- monoclinic ZrO2, defect pair of a vacant oxygen site and a scandium dopant on a zirconium site, charge +2, spin 1/2, on the O site with 3 Zr at a mean 2.09 Å, about C1 symmetry, nucleus: Zr with 7 O at 2.03 to 2.27 Å, 2.22 Å from the atom with the most spin: DD-PBE0 on HSE06 geometries (remark: the sign means little, as η is near 1) quadrupolar coupling constant of ⁹¹Zr 22.1 MHz